1. C7H16N2O4S [P-1]: r2SCAN+rVV10 nearest neighbours (H–O) 0.98 Å, nearest neighbours (H–N) 1.05 Å, nearest neighbours (C–H) 1.09 Å, nearest neighbours (C–N) 1.43 Å, nearest neighbours (O–S) 1.46 Å
2. LiRh(SO4)2 [C2/m]: r²SCAN nearest neighbours (S–O) 1.43 Å, nearest neighbours (Li–O) 1.97 Å, nearest neighbours (Rh–O) 2.02 Å